DFT results

Interstitial P in cubic BAs in F-43m (charge +1) was studied in DFT (r2SCAN), where its nearest-neighbor P–B distance equals 1.78 angstrom, its P–B stretching force constant for the nearest B atom equals 23.0 eV/Å², its P–As distance to the 2 nearest As neighbors equals 2.21 angstrom, its P–As bond-stretching stiffness for each of the 2 As atoms closest to P equals 12.0 eV/Å², its interatomic distance r(P–B) to the 2nd through 3rd closest B atoms equals 2.61 angstrom and its radial force constant k_r between P and each of the 2nd to 3rd closest neighbouring B atoms equals 1.7 eV/Å².
Within r2SCAN+rVV10, the band of the bend of OH bonded to Si (5 modes per cell) at the reacting site after the step O-H* + MoO2Cl2 → O-MoO2Cl* + HCl on OH-terminated 4H-SiC(0001) (one OH per surface Si atom) (1.0 nm² cell) (remark: an idealized termination; the product may have lower forms) is found to have a share of the assigned vibration in the band of 73 %.
Within DFT (r2SCAN), C on O's site next to Sn on Hf's site in monoclinic HfO2 in P21/c (on the O site with 4 Hf neighbours at a mean 2.20 Å, net spin 2 μB at charge 0 and 1 μB at charge -1, in a metastable form at charge 0) (remark: one charge is never the lowest (negative U); this method missed its lab check) is found to have an ε(0/-) − E_v of 1.86 eV and an E_c − ε(0/-) of 2.72 eV.
Within harmonic transition-state theory on r2SCAN+rVV10//rev-vdW-DF2, the reaction SiClI3* → SiI3* + Cl* on Si-terminated C49-TiSi2(021) (axes a < c < b) (remark: the same calculation in rev-vdW-DF2 missed its lab check on barriers; the surface itself rearranges; an adsorbate has partly split; the path may rise further; only an estimate, as no saddle converged; further bonds break past the saddle) is found to have a log10 of the reverse reaction rate per site in s⁻¹ at unit coverages and 300 °C of -4.5.
Ga diffusing by the vacancy mechanism in rhodium aluminide in Pm-3m (on Al's site, paired with a vacancy of Al) was studied in DFT (r2SCAN), where its Bader atomic charge of gallium in the transition-state configuration equals 0.59 e, its μ(Ga) at the transition state equals 0 Bohr magnetons, its V_rel (saddle point) equals 1.2 Å³, its nearest gallium-rhodium distance at the transition state equals 2.56 angstrom and its nearest gallium-aluminum distance at the transition state equals 2.97 angstrom.
Within DD-PBE0 on HSE06 geometries, Ir_{Al} in alpha-aluminum oxide in R-3c (charge -2, spin 1, about C3 symmetry, nucleus: Ir with 6 O at 2.13 to 2.32 Å, part of the defect and with the most spin) (remark: transition-metal guests' couplings missed their lab check; this charge is never the stable one; the orbital term is left out, and may be large; the isotropic part lacks core polarization) is found to have an anisotropic ¹⁹³Ir hyperfine constant b (A∥ = a + 2b) of -2.51 MHz.
substitutional carbon on the silicon site in the vicinity of the polar-face 4H-SiC/SiO2 interface (1.3 Å into the amorphous SiO2 from interface 2, the C face, (000-1), of 4H-SiC against SiO2, at a site bonded to 4 O) was studied in DFT (r2SCAN) (remark: one site in one model; involves a charge that breaks a bond of the interface's own; the same calculation in HSE06 missed its lab check), where its U_eff (q = 0) equals 2.05 eV.
Within DD-RSH-CAM, Cl on O's site in ferroelectric LiTaO3 in R3c (remark: this method missed its lab check) is found to have an E_c − ε(+/0) of 0.67 eV.
a slab model of the monoclinic Hf0.5Zr0.5O2 (001) surface (P21/c, free-standing, 6 cation layers) (Hf and Zr in alternate planes, 2×1 cell, bare, doped with 1 Y for Hf and 1 interstitial H per 53 Å² cell, dopants in the second cation layer at the face with the lower vacuum level before doping) was studied in r2SCAN+rVV10 (remark: not checked against measurements; includes a move of the H to the surface; the k-mesh can miss a band edge), where its IE on the side of the slab with the higher vacuum level before doping equals 8.11 eV, its vacuum level minus VBM at the face whose vacuum level was lower before doping equals 6.25 eV, its EA on the side with the higher vacuum level before dopant incorporation equals 4.23 eV, its electron affinity of the surface that had the lower vacuum level before doping equals 2.37 eV and its calculated band-gap energy (counting any surface states) equals 3.88 eV.
Within HSE06 on r2SCAN+rVV10 geometries, Sr-W co-doped m-Hf0.5Zr0.5O2 (P21/c), 6.25 cat% Sr and 6.25 cat% W (stress-free, one quasi-random Hf14Zr14Sr2W2O64 cell) (remark: not checked against measurements) is found to have a calculated band-gap energy (counting any defect levels) of 3.88 eV.
An O atom (bonded to 2 Si at 1.63 Å and 1 La at 2.71 Å; bonded to the added La; 4.5 Å into the amorphous SiO2 from the electrode's outer plane) at La on Si's site (3.0 Å into the amorphous SiO2 from the electrode's outer plane) in a stack of amorphous SiO2 between W(110) electrodes with 1.8 more O per nm² was studied in LAK ΔSCF on r2SCAN geometries (remark: atoms' shifts narrowly missed their lab check; one small model of the interface; the stack has a lower, rebuilt form; includes a wider rearrangement of the stack; atoms move off their sites), where its O 1s binding energy shift with respect to the same atom without the defect equals 0.76 eV.
Within DFT (r2SCAN), the Si_{Ga}–Be_{Ga} center in beta-gallium(III) oxide (charge 0, on the Ga site with 4 O at 1.84 to 1.87 Å) is found to have a net Bader charge of one oxygen atom located 3.0 Å from the center of the defect, for the lower-valued of 2 kinds of site there of -1.47 e, a partial charge q from Bader analysis of one O atom 3.0 Å away from the defect center, the higher in signed value of 2 types there of -1.40 e, a net atomic charge from Bader analysis for one Ga atom 3.5 Å from the center of the defect of 1.99 e, a mean Bader charge on 2 Ga atoms at 4.1 Å from the defect centre of 1.98 e, a mean Bader charge on 2 Ga atoms at 4.2 Å from the defect centre of 2.00 e and a net atomic charge from Bader analysis for one Ga atom 4.4 Å from the center of the defect of 1.91 e.